Simulation summary

| Crystal | System | Theory | Remark | Result |
|---|---|---|---|---|
| InN:Te (P6₃mc) with [Te] = 8.9×10²⁰ cm⁻³ (2.78% of N sites) | periodic array of neutral dopants, at the undoped r2SCAN lattice, no spin-orbit coupling | r²SCAN | the same calculation in HSE06 missed its lab check | Fermi level above the valence band edge 1.615 eV; rise of the absorption edge 1.706 eV; optical effective mass of the electrons 0.428 m_e; unscreened plasma energy 1.69 eV |
| In₂O₃ in the Ia-3 structure with 1.04% substitution of O by H (4.8×10²⁰ cm⁻³) | periodic array of neutral dopants, at the undoped r2SCAN lattice, no spin-orbit coupling | LAK on r2SCAN geometries | the same calculation in HSE06 missed its lab check | Fermi level above the valence band edge 2.773 eV; rise of the absorption edge 0.865 eV; optical effective mass of the electrons 0.353 m_e; unscreened plasma energy 1.37 eV |
| α-Ga2O3 (R-3c) with H on 1.04% of the O sites (6.5×10²⁰ cm⁻³) | periodic array of neutral dopants, at the undoped r2SCAN lattice, no spin-orbit coupling | r²SCAN | the same calculation in HSE06 missed its lab check; the Fermi level is uncertain | Fermi level above the valence band edge 4.406 eV |
| InAlP₂(P-4m2):Se_P 1.56%, 3.4×10²⁰ cm⁻³ | ordered alloy, periodic array of neutral dopants, at the undoped r2SCAN lattice, no spin-orbit coupling | LAK on r2SCAN geometries | the same calculation in HSE06 missed its lab check; the sampled k-points may miss some valleys | Fermi level above the valence band edge 2.474 eV; optical effective mass of the electrons 0.457 m_e; unscreened plasma energy 1.01 eV |